the Bi₂TiO₅ (210) surface in Cm was studied in DFT (r2SCAN), where its surface energy σ equals 0.76 J m⁻². the LiZr₂N₃ (131) surface in C2/m was studied in DFT (r2SCAN), where its surface energy σ equals 1.19 J m⁻². the Zr₂O₂Te (202̄1) surface in P3̄m1 was studied in DFT (r2SCAN), where its surface energy σ equals 0.25 J m⁻². the C11b molybdenum disilicide (001) surface was studied in DFT (r2SCAN), where its surface energy σ equals 2.46 J m⁻². the CsVN₂ (111) surface in Fd3̄m was studied in DFT (r2SCAN), where its surface energy σ equals 1.12 J m⁻². Within r2SCAN+rVV10, the RePt₃ (0001) surface in R3̄m is found to have a surface energy σ of 1.94 J m⁻². the BaCaPd₄Si₄ (001) surface in Pmma (another termination) was studied in DFT (r2SCAN), where its surface energy σ equals 0.89 J m⁻². Within r2SCAN+D4, the (001) surface of C16H17O2N in P21 is found to have a surface energy σ of 0.18 J m⁻². the Sr₄Ga₂HfWO₁₂ (111) surface in P4/m was studied in DFT (r2SCAN), where its surface energy σ equals 1.41 J m⁻². Within DFT (r2SCAN), the LaIr₂Ge₂ (001) surface in P4/nmm is found to have a surface energy σ of 1.44 J m⁻². Within DFT (r2SCAN), the molybdenum diboride (202̄5) surface in R3̄m is found to have a surface energy σ of 2.99 J m⁻². the MgBeC (0001) surface in P6₃/mmc was studied in DFT (r2SCAN) (remark: may be polar), where its surface energy σ equals 2.10 J m⁻². Within DFT (r2SCAN), the LuBi₂Cu₃O₃Se₃ (201) surface in Pmmn (remark: may be polar) is found to have a surface energy σ of 0.68 J m⁻². the SbAsO₃ (010) surface in P2₁/c was studied in r2SCAN+rVV10, where its surface energy σ equals 0.15 J m⁻². Within DFT (r2SCAN), the B2 TiRu (310) surface is found to have a surface energy σ of 3.08 J m⁻². The (103) surface of FeCoAl2 in I4/mmm was studied in DFT (r2SCAN), where its surface energy σ equals 2.41 J m⁻². the elpasolite Cs₂NaScBr₆ (210) surface in Fm3̄m was studied in r2SCAN+rVV10, where its surface energy σ equals 0.31 J m⁻². the CdZn₂Sn₃N₆ (116) surface in I4̄2d was studied in r2SCAN+rVV10 (remark: may be polar), where its surface energy σ equals 2.11 J m⁻². The (001) surface of Sc2NiGa2 in Amm2 (no spin) was studied in DFT (r2SCAN), where its surface energy σ equals 1.27 J m⁻². The (113) surface of TaNb in Cmmm was studied in DFT (r2SCAN), where its surface energy σ equals 2.71 J m⁻². the Ca₂Zr₃O₈ (001) surface in C2/m was studied in DFT (r2SCAN), where its surface energy σ equals 0.96 J m⁻². The (010) surface of Hf2Ru5Ga2 in Cmcm was studied in DFT (r2SCAN), where its surface energy σ equals 2.23 J m⁻². Within DFT (r2SCAN), the Zr₄Ru₇As₆ (321) surface in Im3̄m is found to have a surface energy σ of 1.83 J m⁻². the Ga₂Al₇ (0001) surface in P3̄m1 was studied in DFT (r2SCAN), where its surface energy σ equals 0.40 J m⁻².